First-principles data

## the gas-phase ion-pair formation e⁻ + SnHCl2 → SnCl2⁺ + H⁻ + e⁻
ωB97M-V//ωB97X-D3(BJ) results
remark: not checked against measurements
0 K thermochemical threshold energy: 10.23 eV

## monoclinic ZrO2 (P21/c), F on O's site, charge 0, spin 1/2, on the O site with 3 Zr at a mean 2.09 Å, about C1 symmetry, nucleus: Zr with 7 O at 2.06 to 2.29 Å, 5.73 Å from the atom with the most spin
r2SCAN on HSE06 geometries results
remark: hardly checked against measurements for such a metal; much of the isotropic part may be the PAW potential's error; the isotropic part is numerically unsure by about 3 MHz; the orbital term is left out, and may be large; the isotropic part lacks core polarization; in a test radical the isotropic part was over 25% off the all-electron value
isotropic component of the ⁹¹Zr hyperfine tensor: -5.54 MHz

## CHF₃ adsorption complex on clean W(110), undissociated, 0.88 molecules/nm²
r2SCAN+rVV10 results
shortest F-W bond length between adsorbate and surface: 2.74 angstrom
largest C-F bond length change, adsorbed minus free molecule: 0.024 angstrom
largest C-H bond length change, adsorbed minus free molecule: 0.001 angstrom

## Pca21-phase ZrO₂ with silicon on 3.12% of its cation sites and charge-uncompensated vacancies on 1.56% of its O sites, fully relaxed at zero stress, one Zr₃₁SiO₆₃ special quasirandom structure, uniform switching path that exchanges the polar and spacer layers
r²SCAN results
remark: the same calculation in r2SCAN+rVV10 missed its lab check; real films switch at far lower fields
ideal coercive field from the steepest point of the switching energy profile, forward: 8.5 MV/cm
backward intrinsic coercive field (maximum-slope estimate from the switching path): 4.4 MV/cm

## gaseous SiH3(hmds), hmds: bis(trimethylsilyl)amido
PBE0-D3(BJ) results
μ: 0.98 D
HOMO level: -7.02 eV
calculated E_LUMO − E_HOMO: 6.71 eV
ZPE correction to the electronic energy: 668.9 kJ mol⁻¹
absolute entropy at 298 K (standard state): 557 J/(mol K)
harmonic IR peak position of the most intense band: 957 1/cm

## bare cobalt(0001), reaction MoO2Cl2 → MoO2Cl* + Cl* at a full inhibitor layer of aniline (bound by aniline → C6H6N* + ½ H2; 2.0 per nm²), 10 Pa gas pressure, 1.47 nm² cell
transition-state theory on optB88-vdW//r2SCAN+rVV10 results
remark: not checked against measurements; a higher saddle may lie on the way; from a constrained structure, not a true saddle; the inhibitors move aside, over an unknown barrier; the product can fall back, so it assumes a further step that takes 1 s; with estimated vibrations
log₁₀ of the net reaction rate per surface site (s⁻¹) at 250 °C, side reactions ignored: 4.2
log₁₀ of the net reaction rate per surface site (s⁻¹) at 400 °C, side reactions ignored: 4.2
log₁₀ of the net reaction rate per surface site (s⁻¹) at 550 °C, side reactions ignored: 3.3

## 2×1-reconstructed Si(001), otherwise Cl-terminated, reaction H* + H* → H2(g) (recombinative desorption) at the two atoms of one dimer (Si-H and Ge-H), cell cross-section 2.36 nm² parallel to the surface
transition-state theory on rev-vdW-DF2//r2SCAN+rVV10 results
remark: r2SCAN+rVV10 missed its lab check on barriers; a higher saddle may lie on the way; other bonds change too; the surface rearranged as it relaxed
base-10 logarithm of the barrier-crossing rate constant in s⁻¹ at 400 °C: -1.2
base-10 logarithm of the barrier-crossing rate constant in s⁻¹ at 600 °C: 2.2
base-10 logarithm of the barrier-crossing rate constant in s⁻¹ at 800 °C: 4.3
base-10 logarithm of the barrier-crossing rate constant in s⁻¹ at 1000 °C: 5.8

## reaction C₂H₂* + O* → CHC* + OH* on the Ru(101̄5) surface
rev-vdW-DF2 results
r(C···H) of the scissile bond in the transition structure: 1.42 angstrom
d_TS(H-O), forming bond: 1.20 angstrom
TS imaginary mode frequency with a frozen slab (absolute value): 1449 1/cm
net Bader charge of the adsorbate at the transition state: -1.38 e
zero-point vibrational energy correction to the forward reaction barrier: -0.08 eV

## c-Si, substitutional Sn neighboring substitutional In, charge 0, spin 1/2, about C3v symmetry, nucleus: Si with 3 Si at 2.34 to 2.35 Å and 1 Sn at 2.52 Å, 2.52 Å from the atom with the most spin, mean of 3 alike
HSE06 results
net spin within the atom's Voronoi cell: 0.028 electrons
net p-electron spin within the atom's projector augmented-wave sphere: 0.009 electrons
d-projected spin magnetization within the atom's PAW sphere: 0.003 electrons

## non-crystalline HfO₂ with an areal fluorine density of 6.7 atoms nm⁻², MoF6 adsorbed, cell footprint 1.19 nm²
transition-state theory on rev-vdW-DF2//r2SCAN+rVV10 results
remark: not checked against measurements; includes a rearrangement of the surface; one patch of a glass that a learned potential made; the slab has a lower form
Arrhenius activation energy of molecular desorption at 250 °C: 0.95 eV
log10 k_des (k_des in s⁻¹) for desorption of the intact molecule at 150 °C: 6.7
log10 k_des (k_des in s⁻¹) for desorption of the intact molecule at 250 °C: 8.9
log10 k_des (k_des in s⁻¹) for desorption of the intact molecule at 350 °C: 10.3
log10 k_des (k_des in s⁻¹) for desorption of the intact molecule at 450 °C: 11.4

## α-cristobalite SiO₂(101) slab with single (Q3) silanols at a coverage of 4.9 nm⁻², Ta atom (in Cl3HOTa; bonded to O and 3 Cl, and to 2 O of the surface) of the adsorbed product of the step O-TaCl4* + H2O → O-TaCl3(OH)* + HCl (earlier: TaCl5 binds at O-H and loses Cl as HCl), surface concentration Γ = 0.61 nm⁻²
r2SCAN ΔSCF on r2SCAN+rVV10 geometries results
remark: not checked against measurements; the product may have lower forms; less sure for a transition metal in a compound
shift in Ta 4f7/2 core ionisation energy relative to tantalum attached to 5 Cl in TaCl₅ gas: -0.61 eV
initial-state contribution to the Ta 4f7/2 core-level shift relative to Ta bonded to 5 Cl in gas-phase TaCl₅: -0.09 eV
Ta 4f7/2 core-level shift minus its initial-state part, relative to Ta bonded to 5 Cl in gas-phase TaCl₅: -0.52 eV

## F on O's site in amorphous InGaZnO4 of low density (5.53 g/cm³), at an O site originally bonded to Ga at 1.87 Å, In at 2.11 Å, In at 2.24 Å, In at 2.42 Å
HISS results
remark: a learned potential made the glass; not checked against measurements; one site in one model; includes a lasting rearrangement of the glass
energy of reaction of ½F₂ with the oxygen vacancy of charge 0 to give a filled site of charge +1 (Fermi level at the bottom of the conduction band, negative if energetically favourable): -4.44 eV
energy of reaction of ½F₂ with the oxygen vacancy of charge +2 to give a filled site of charge +1 (Fermi level at the bottom of the conduction band, negative if energetically favourable): -5.42 eV

## gamma-TiCu, geometry optimized at the r²SCAN level
r2SCAN + Boltzmann transport with a constant relaxation time results
remark: this method missed its lab check on Hall coefficients for a constant mean free path; a component's sign depends on the scattering that is assumed
ordinary Hall effect (OHE) coefficient in a weak a-axis magnetic field at 295 K (negative for electrons): -0.319 ×10⁻¹⁰ m³/C
low-field ordinary R_H (295 K, H ∥ c): 0.708 ×10⁻¹⁰ m³/C
ordinary ⟨R_H⟩ (295 K, B → 0, orientation average): 0.023 ×10⁻¹⁰ m³/C

## OH-terminated amorphous Al₂O₃ (7.2 OH nm⁻²), H2O adsorbed on a full inhibitor layer of aniline (bound by aniline + OH* → C6H6N* + H2O; 4.5 per nm²), cell footprint 1.11 nm²
r2SCAN+rVV10 results
remark: one patch of a glass that a learned potential made; the slab has a lower form
d_min(O_molecule–Al_surface): 1.93 angstrom
net molecular charge in the adsorbed state (Bader partitioning): -0.07 e

## BAs (F4̄3m), tensile axis ∥ [110], all other σ_ij = 0
r²SCAN results
volumetric strain at a tensile strain of 30%: 17.4 %

## single Sc atom adsorbed on a suspended 2H-WSe₂ monolayer
r2SCAN+rVV10 + SOC results
remark: the same atoms are lower as another defect; such values missed their lab check
ε(+/0) − E_v: 0.75 eV
donor ionization energy (+/0): 0.66 eV
vacuum-aligned ε(+1/0): -4.34 eV
acceptor ionization energy (0/−): 1.89 eV
E_c − ε(0/−): -0.47 eV
vacuum-aligned ε(0/-1): -3.20 eV